Sc3SiS2 (Immm), +0.5% biaxial strain in the (001) plane by HSE => theoretical VBM–CBM gap 0.00 eV
MgCdZnSe3 (P63mc), under 6 GPa by PBEsol+U => theoretical VBM–CBM gap 1.29 eV
LaPtPb2Si (I4mm), uniaxial strain ∥ [110]: -1.2% by HSE12 => theoretical VBM–CBM gap 0.00 eV
Ca2ScBiO6 (Fm-3m) by GW (G₀W₀@r2SCAN) => theoretical VBM–CBM gap 4.57 eV
ReSnTeS2Se (Cm), +3% equibiaxial strain in (010), other strain components zero by HSE => theoretical VBM–CBM gap 0.00 eV
C16H14IN3O2 (P1) by HSEsol => theoretical VBM–CBM gap 3.92 eV
CdAlF5 (Immm), on the lattice of CuAlF5 by HSE => theoretical VBM–CBM gap 7.73 eV
Cd2Hg2S3Se (Pm), biaxially strained by -0.75% in the (010) plane by PBEsol0 => theoretical VBM–CBM gap 1.48 eV
β-beryllia, biaxially strained by +3% in the (100) plane by WC => theoretical VBM–CBM gap 6.48 eV; vs measured: unstrained BeO (P63mc): band gap 10.6 eV
NaSrHgBi (F-43m), -4.5% equibiaxial strain in (001), other strain components zero by HSE => theoretical VBM–CBM gap 0.55 eV
La2NiHfO6 (R-3) by r2SCAN+rVV10 (remark: not the ground state) => theoretical VBM–CBM gap 2.89 eV
Ti5Al4 (P63/mcm) by HSEsol => theoretical VBM–CBM gap 0.00 eV